First-principles data

[r2SCAN meta-GGA] Ni1 Rh3 [I4/mmm, no. 139], neutral Rh-site vacancy (V_{Rh}) (site 1 of 2), simulation box of 32 atoms: mean outward shift of the defect site's first shell of neighbours = -0.024 Å, largest shift of a host atom = 0.029 Å
[r2SCAN meta-GGA] Ga5 Pt1 Sc3 [P-62m, no. 189], neutral Sc-site vacancy (V_{Sc}), simulation box of 27 atoms: mean outward shift of the defect site's first shell of neighbours = -0.029 Å, largest shift of a host atom = 0.081 Å
[r2SCAN meta-GGA] Cu1 O5 Ti2 [C2/c, no. 15], neutral O-site vacancy (V_{O}) (2-fold site), simulation box of 32 atoms: mean outward shift of the defect site's first shell of neighbours = 0.468 Å, largest shift of a host atom = 0.610 Å
[r2SCAN meta-GGA] Hg1 Mg3 Te6 Zn2 [P3m1, no. 156], neutral antisite Mg on the Te sublattice (Mg_{Te}) (site 4 of 6), simulation box of 36 atoms: mean outward shift of the defect site's first shell of neighbours = 0.246 Å, largest shift of a host atom = 1.567 Å